We ran rev-vdW-DF2 on Co(EtCp) adsorbed on Si-terminated CoSi2(111) precovered with 16.1 Si per nm² (1.49 nm² cell) and found that its nearest-neighbour Co_ads–Si_surf distance is 2.28 Å, its length of the longest C-C bond within the adsorbed species is 1.53 Å and its maximum Co-C bond length within the adsorbate is 2.16 Å.
We ran rev-vdW-DF2 on CoH(PF₃)₂* on Co/Si-terminated CoSi(100) and found that its nearest-neighbour Co_ads–Si_surf distance is 2.25 Å, its d_min(Co_ads-Co_surf) is 2.64 Å, its nearest-neighbour H_ads–Co_surf distance is 1.68 Å, its maximum Co-P bond length within the adsorbate is 2.08 Å, its maximum F-P bond length within the adsorbate is 1.61 Å and its Co–H bond distance in the adsorbate is 1.66 Å.